We ran HSE06+SOC on the InAlSb (In fraction 0.5625)–InAsSb (Sb fraction 0.5) heterointerface grown on In0.5625Al0.4375Sb(001) (remark: a layer has next to no gap) and found that its ΔE_c (InAs0.5Sb0.5 relative to In0.5625Al0.4375Sb) is -0.902 eV, its ΔE_v (In0.5625Al0.4375Sb relative to InAs0.5Sb0.5) is 0.014 eV, its calculated band gap of In0.5625Al0.4375Sb is 0.883 eV and its calculated band gap of InAs0.5Sb0.5 is -0.005 eV.
When TaIr on CdSe(10-10) is calculated with r2SCAN with HSE06 band edges (remark: this method failed its lab check), the Φ_Bn is -0.09 eV and the Φ_Bp is 1.51 eV.
Measurements on TiN on Si find a Schottky barrier for electrons of 0.49 eV and a Schottky barrier for holes of 0.69 eV (p-type, as-deposited reactively sputtered TiN film). When TiN on a Si(001) substrate is calculated with r2SCAN with HSE06 band edges (remark: this method failed its lab check), the Φ_Bn is 0.63 eV and the Φ_Bp is 0.49 eV.
When Mg3La on a c-BN(110) substrate is calculated with r2SCAN with HSE06 band edges (remark: this method failed its lab check), the Φ_Bn is 2.27 eV and the Φ_Bp is 3.51 eV.